Simulation summary

| Formula | Symmetry | Case | Method | Remark | Result |
|---|---|---|---|---|---|
| ZrO2 (zirconium dioxide) | P4_2/nmc, no. 137 | tetragonal structure, in tension along [001], other stresses relaxed | r2SCAN | past the first instability in r2SCAN | min. phonon freq. (5% tensile strain, small-supercell q-points, excl. Γ acoustic modes, imaginary if < 0) -1.57 THz; min. phonon freq. (7.5% tensile strain, small-supercell q-points, excl. Γ acoustic modes, imaginary if < 0) -2.79 THz; min. phonon freq. (12.5% tensile strain, small-supercell q-points, excl. Γ acoustic modes, imaginary if < 0) -3.83 THz |
| WOI4(a) → WOI3(a) + I(a) on the Si-terminated (112) face of the tetragonal polymorph of WSi2 | - | - | RPBE//rev-vdW-DF2 | this method puts whole depositions too far uphill; the surface itself rearranges | reaction energy at infinite separation of the adsorbed species -0.82 eV |
| H⁻ + C2H3F⁺ ion-pair channel of gas-phase CH3CHF under electron impact | - | parent molecule: 1-fluoroethyl radical | PBE0-D3(BJ)//ωB97X-D3(BJ) | not checked against measurements | 0 K thermochemical limit for the reaction 11.12 eV |
| InP | F-43m | in hydrostatic tension | PBEsol | - | negative pressure −P at an average linear strain of 0.8% 1.51 GPa; negative pressure −P at an average linear strain of 2% 3.44 GPa; negative pressure −P at an average linear strain of 4% 5.93 GPa; negative pressure −P at an average linear strain of 6% 7.69 GPa; negative pressure −P at an average linear strain of 8% 8.86 GPa; negative pressure −P at an average linear strain of 10% 9.58 GPa |
| gas-phase reaction IrCl3 + H2 → IrHCl2 + HCl | - | - | r2SCAN-D4//PBE0-D3(BJ) | not checked against measurements | ΔH(298 K) of reaction -16.0 kJ mol⁻¹ |
| gas-phase dissociative ionization e⁻ + SiH2=NH → SiH2 + NH⁺ + 2 e⁻ | - | parent molecule: silanimine | r2SCAN-D4//ωB97X-D3(BJ) | not checked against measurements; a ground state's spin is unsure | 0 K thermochemical limit for the reaction 18.34 eV |
| gas-phase dissociative electron attachment e⁻ + WF5(NHMe) → WF5⁻ + NHMe | - | - | ωB97M-V//ωB97X-D3(BJ) | not checked against measurements | 0 K thermochemical limit for the reaction 0.78 eV |
| MgO (magnesia) | - | Au_Mg center, q = -1, defect density 1×10²⁰ cm⁻³, without phonon-carrier scattering | r2SCAN + T-matrix and Boltzmann transport | this method missed its lab check on dopants that give free carriers; the defect's scattering is probably a little low | average inverse phonon lifetime due to defects at 2 THz 170 ns⁻¹; average inverse phonon lifetime due to defects at 3 THz 14 ns⁻¹; average inverse phonon lifetime due to defects at 4 THz 21 ns⁻¹; average inverse phonon lifetime due to defects at 6 THz 55 ns⁻¹; average inverse phonon lifetime due to defects at 8 THz 130 ns⁻¹; average inverse phonon lifetime due to defects at 12 THz 190 ns⁻¹ |